First-principles data

Compound, Space group, System, Theory, Remark, RPA adsorption energy of CO [eV]
C3W2Zr2, "C2/m, no. 12", "(31-1) slab, sites: 2", "RPA, on RPBE's structures", -, -1.30
Ga6MoTi, "Cmmm, no. 65", "(110) slab, sites: 2", "RPA, on RPBE's structures", -, -1.61
BeTe2Zn, "I-42d, no. 122", "(110) slab, sites: 1", "RPA, on RPBE's structures", -, -0.39
SrIr4Al2Si2, I4/mmm, (001) surface, "RPA, on RPBE's structures", -, -0.53
AsCuGeTe, "R3m, no. 160", (0001) slab, "RPA, on RPBE's structures", relaxed again to a volume 9% larger than its try's, -0.51
ScHfN2, P4/mmm, "(110) surface, sites: 2", "RPA, on RPBE's structures", -, -0.45
MgRhSn2, "Cmcm, no. 63", "(111) slab, sites: 2", "RPA, on RPBE's structures", -, -0.67
B2 AgY, -, "(110) slab, sites: 2", "RPA, on RPBE's structures", -, -1.10